DFT results

- niobium diselenide (NbSe2) in P6_3/mmc, No. 194, 2D form, N = 2 layers: PBE density of states within about 0.2 eV of the Fermi level 0.862 states/eV per atom
- Cd2Hg2SeTe3 in R3m, neutral Te-on-Hg antisite (next to 3 Se and 1 Te), 32-atom cell, from the pure elements: PBE formation energy 1.45 eV
- LaScSi in I4/mmm, No. 139, (100) face, 6.5 Å thick film: PBE mean distance to the nearest neighbour 2.918 Å, distance between the film's outermost nuclei 4.972 Å, shortest distance between two atoms 2.742 Å
- zinc-blende BP in F-43m: LDA calculated band gap 1.14 eV [measured: band gap 2.0 eV (zinc blende)]